Computed values

Task: estimate the RPBE result for interstitial C at the asymmetric 52.2° grain boundary (3 -4 0)/(2 -11 10) (Σ75) in fcc Rh (site ranked 17 of 141 from the most stable by a learned potential, 0.92 solute atoms per nm²) (remark: not checked against measurements).
Answer: segregation energy from its most stable site in bulk Rh (negative if bound) -0.48 eV